Simulation summary

Calculations on the (110) Sc2Ta2GaAs surface [No. 22] (6.8 Å film) with DFT (r2SCAN) yield a WF of 3.54 eV. Calculations on a 2D form of ZrTiTe4 with DFT (r2SCAN) yield a WF of 4.97 eV.